Experimentally, Al on GaSb has a Schottky barrier for electrons of 0.6 eV (300 K, n-type; average where reported values spread).
Q: What does r2SCAN with HSE06 band edges give for Al/GaSb (110) (remark: this method failed a lab check: a barrier's change between two contacts on one III–V crystal; this method failed a lab check: a barrier's change between two nitrides or other such compounds on Si or Ge)?
A: The Φ_Bn is 0.402 eV and the Φ_Bp is 0.136 eV.

Task: estimate the r2SCAN+rVV10 result for Fm-3m LaMg3 (100) with an I4/mmm TiGa3 (001) overlayer.
Answer: work per unit area to separate the interface into two free surfaces 2.17 J m-2, minimum interfacial distance 3.02 Å and ΔΦ (film relative to the substrate) 1.38 eV

Task: estimate the r2SCAN+rVV10 with HSE06 band edges result for Im-3m Nb(110) on I4/mmm Li2CN2(101) (remark: this method failed a lab check: a barrier's change between two metals on one substrate).
Answer: Φ_Bn 1.91 eV and Φ_Bp 3.01 eV

Q: What does r2SCAN+rVV10 give for F-43m ZnSe (100) with an I4mm Pb2ZrTiO6 (110) [perovskite (100)] overlayer?
A: The work per unit area to separate the interface into two free surfaces is 1.08 J m-2 and the minimum interfacial distance is 1.89 Å.

Task: estimate the r2SCAN+rVV10 result for I-42d CuInSe2 (110) with a F-43m InSb (110) overlayer.
Answer: work per unit area to separate the interface into two free surfaces 0.529 J m-2, minimum interfacial distance 2.59 Å and interface dipole potential step ΔV -0.261 eV

Task: estimate the r2SCAN meta-GGA result for Cd8Pd4Li (space group #139) (remark: the crystal is unstable).
Answer: exothermicity of the reaction with Mg(s) 1.19 eV per Mg atom

Q: What does r2SCAN+rVV10 with HSE06 band edges give for F-43m GaP (100) on I41/a SrMoO4 (001)?
A: The ΔE_v (film relative to the substrate) is 4.26 eV and the ΔE_c (film relative to the substrate) is 1.29 eV.

Q: What does HSE06 with r2SCAN's spin-orbit shift give for a bilayer with Ca(OH)2 on top of PtSeS?
A: The calculated band gap E_g of the bottom layer is 2.11 eV and the calculated band gap E_g of the top layer is 5.13 eV.